Crystal & System & Theory & Remark & Result \\
\hline
B located at the Σ7 (321)[-111] symmetrical tilt grain boundary in body-centred cubic Mo & one solute atom per 0.93 nm² & r2SCAN & not checked against measurements & solute segregation energy at the fracture surface, lowest-energy site of both surfaces, relative to an interstitial site in bulk Mo (negative means attraction to the surface) -2.27 eV \\
O at the coincidence-site interface joining Mo(001) to TiN(001) & one solute atom per 0.79 nm², matched at 8:9 surface cells, rotated by 45°, TiN strained by -0.7% and -0.7% & r2SCAN & not checked against measurements; an idealized interface, with no sites tried inside the TiN & E_seg^FS, interstitial solute from bulk Mo to the TiN fracture surface (negative = bound) -2.50 eV \\